Computed values

When the second transition state in the aqueous oxidation of the Si-H bond of Si(SiH3)F2-H (a cluster model of silicon) by H2SO5 (3 further explicit waters, etchant at 1 mol/L, its parts already together, multistep oxidation; at this point: H-O forms, Si-H breaks, O-O breaks and H transfer) is calculated with ωB97M-V/SMD//B3LYP-D4, the Si-H Wiberg bond order (bond to the leaving group) is 0.59, the intrinsic atomic orbital charge on the central Si is 1.38 e and the intrinsic atomic orbital charge on the leaving H is -0.23 e.
When the first intermediate in the aqueous oxidation of the Si-H bond of Si(SiH3)2(OH)-H (a cluster model of silicon) by peracetic acid with HF (3 further explicit waters, etchant at 1 mol/L, its parts already together, multistep oxidation; at this point: adduct) is calculated with ωB97M-V/SMD//B3LYP-D4, the Si-H Wiberg bond order (bond to the leaving group) is 0.90, the intrinsic atomic orbital charge on the central Si is 0.66 e and the intrinsic atomic orbital charge on the leaving H is -0.15 e.